First-principles data

Q: What does LAK on r2SCAN geometries give for an O atom (bonded to 1 In, 1 Ga and 2 Zn; 3.69 Å from the defect) at an O vacancy (charge +2; the missing O was bonded to 1 Ga and 2 Zn; nearest metals Zn at 2.6 Å, Zn at 2.8 Å, Zn at 2.9 Å, Ga at 2.9 Å and Ga at 3.5 Å) in amorphous-phase InGaZnO4 (remark: such values missed their lab check; a learned potential made the glass)?
A: The quadrupole coupling C_Q of ¹⁷O is 3.39 MHz.